Computed values

With r²SCAN+rVV10, we obtain for monoclinic MnPtTe4 (C2/m) a modulus of rigidity (G) of 24.5 GPa, a modulus of elasticity of 62.6 GPa, a Poisson's ratio of 0.28, a volumetric mass density of 8.18 g/cm3, a bulk modulus B of 41.7 GPa and a universal anisotropy of 2.1.

With r²SCAN+U shifted to the HSE06 gap, we obtain for monoclinic cobalt pyrovanadate (Co2V2O7) (C2/m) a computed absorption onset relative to the band gap of 0.20 eV, a direct absorption edge (α = 10 μm⁻¹) of 2.99 eV, an optical absorption coefficient for vertical transitions at a wavelength of 589 nm of 0.00 per μm and an ideal PCE at 0.5 μm absorber thickness (direct transitions only) of 7.1 %.